compound & space group & system & theory & remark & result \\
\hline
Nb2MoAl12 & Cm & +1% uniaxial strain along [010], other dimensions held & r2SCAN & - & density of states within about 0.4 eV of the Fermi level 0.419 states/eV per atom; energy relative to the unstrained cell 1.030 meV/atom; uniaxial stress, positive in tension 2.162 GPa \\
monoclinic Mg$_2$HgZnS$_4$ & Cm & - & GLLB-SC & - & calculated smallest direct gap 2.638 eV \\
Ta8Hg & I4/mmm & - & r2SCAN & - & density of states within about 0.2 eV of the Fermi level 0.756 states/eV per atom \\
triclinic Pb$_4$H$_6$Cl$_{10}$Si$_4$ & P$\bar{1}$ & - & GLLB-SC & - & calculated band gap 3.67 eV \\
Ti2Co2Al & Immm & - & SevenNet-0 (machine-learned potential) & - & lowest optical phonon at the zone centre (negative if imaginary) 44.07 cm⁻¹ \\
monoclinic Mo$_2$Ge$_3$ & C2/m & in the Ta$_2$Ge$_3$ lattice & N12 & - & density of states within about 0.2 eV of the Fermi level 0.728 states/eV per atom \\
rhombohedral Y$_6$IrO$_{12}$ & R$\bar{3}$ & +4.5% axial strain in the [0001] direction & PBEsol & - & largest spin moment on one atom 1.553 μB; energy relative to the unstrained cell 13.99 meV/atom; uniaxial stress, positive in tension 7.187 GPa \\
trigonal Cs$_6$OSe$_2$ & P$\bar{3}$m1 & at 1 gigapascals & PBEsol & - & volume 35.1 Å³/atom \\
gamma-MnSe & - & - & PBEsol & not the ground state & magnetic moment 2.48 μB/atom \\
trigonal WNbSi$_3$C$_5$ & P3m1 & - & PET-OMat-S (machine-learned potential) & - & volume 11.8 Å³/atom \\
pyrite-type PtN$_2$ & - & +0.5% axial strain in the [001] direction & PBEsol & - & volume 9.2 Å³/atom \\
rhombohedral MoCo$_2$CuAl$_4$ & R$\bar{3}$m & - & MACE-MPA-0 (machine-learned potential) & - & lowest optical phonon at the zone centre (negative if imaginary) 83.38 cm⁻¹ \\
monoclinic MgSnAs$_2$O$_8$ & C2/m & - & MACE-MPA-0+D3(BJ) (machine-learned potential) & - & shear modulus (Hill average) 49.15 GPa; Young's modulus (Hill average) 120.5 GPa; Poisson's ratio (Hill average) 0.226; longitudinal speed of sound in a polycrystal 5.465 km/s; transverse speed of sound in a polycrystal 3.251 km/s; elastic Debye temperature 461.5 K \\
trigonal Mg$_4$SnSiO$_8$ & P3m1 & - & HSE06 & - & volume 11.3 Å³/atom \\
Au12Zn3Cu & Im-3m & -2.4% biaxial strain in the (001) plane & r2SCAN & doubtful & energy relative to the unstrained cell 5.091 meV/atom \\
tetragonal Pb$_7$Bi$_3$O$_2$ & I4/mmm & - & vdW-DF-C09 & - & formation energy -0.35 eV/atom \\